Calculated properties

* the second transition state in the aqueous cleavage of the Si-N bond of Si(NH2)3-NH2 (a cluster model of silicon nitride) by H3PO4, 1 further explicit water, etchant at 1 mol/L, associative path; at this point: Si-N breaks: ωB97M-V/SMD//B3LYP-D4 Si-N WBO (bond to leaving group) 0.07, IAO partial charge of the central Si 1.82 e, IAO atomic charge on the departing N atom -0.87 e
* the first intermediate in the aqueous cleavage of the Si-N bond of Si(OH)3-N(CH3)SiH3 (a cluster model of SiCN) by OH⁻, 3 further explicit waters, etchant at 1 mol/L, associative path; at this point: adduct: ωB97M-V/SMD//B3LYP-D4 Si-N WBO (bond to leaving group) 0.72, IAO partial charge of the central Si 1.81 e, IAO atomic charge on the departing N atom -1.01 e
* third transition state in the aqueous cleavage of the Si-N bond of SiF2-NH in the ring SiF2NH(SiH2NH)3 (a cluster model of silicon nitride) by water (helped by H3PO4), 3 further explicit waters, etchant at 1 mol/L, associative path; at this point: Si-O forms: ωB97M-V/SMD//B3LYP-D4 Si-N WBO (bond to leaving group) 0.52, IAO partial charge of the central Si 1.89 e, IAO atomic charge on the departing N atom -0.95 e, Wiberg bond index (WBI) for the incipient Si–O bond 0.08
* the second transition state in the aqueous cleavage of the Si-N bond of SiH(OH)2-NHSiH3 (a cluster model of silicon nitride) by OH⁻ with N(CH3)4⁺, 3 further explicit waters, etchant at 1 mol/L, its parts already together, associative path; at this point: Si-N breaks and 2 H transfers: ωB97M-V/SMD//B3LYP-D4 Si-N WBO (bond to leaving group) 0.46, IAO partial charge of the central Si 1.59 e, IAO atomic charge on the departing N atom -1.07 e
* second intermediate in the aqueous cleavage of the Si-N bond of Si(OH)F2-NHSiH3 (a cluster model of silicon nitride) by two HF, 3 further explicit waters, etchant at 1 mol/L, its parts already together, associative path; at this point: adduct: ωB97M-V/SMD//B3LYP-D4 Si-N WBO (bond to leaving group) 0.44, IAO partial charge of the central Si 2.01 e, IAO atomic charge on the departing N atom -0.95 e
* first intermediate in the aqueous cleavage of the Si-N bond of Si(NHSiH3)F2-NHSiH3 (a cluster model of silicon nitride) by F⁻ with NH4⁺, 3 further explicit waters, etchant at 1 mol/L, its parts already together, associative path; at this point: adduct: ωB97M-V/SMD//B3LYP-D4 Si-N WBO (bond to leaving group) 0.73, IAO partial charge of the central Si 1.89 e, IAO atomic charge on the departing N atom -1.18 e
* TS-1 of the aqueous Si–N bond cleavage of Si(NH₂)F₂–NHSiH₃ (cluster representing Si3N4) by HF₂⁻ with NH₄⁺, 3 further explicit waters, etchant at 1 mol/L, its parts already together, associative path; at this point: Si-F forms: ωB97M-V/SMD//B3LYP-D4 Si-N WBO (bond to leaving group) 0.81, IAO partial charge of the central Si 1.94 e, IAO atomic charge on the departing N atom -1.20 e, Wiberg bond index (WBI) for the incipient Si–F bond 0.13
* third intermediate in the aqueous cleavage of the Si-N bond of SiF3-NHSiF3 (a cluster model of silicon nitride) by acid hydrolysis with H3O⁺, 3 further explicit waters, etchant at 1 mol/L, associative path; at this point: adduct: ωB97M-V/SMD//B3LYP-D4 Si-N WBO (bond to leaving group) 0.37, IAO partial charge of the central Si 2.04 e, IAO atomic charge on the departing N atom -1.00 e, Si-O Wiberg bond order (new bond) 0.70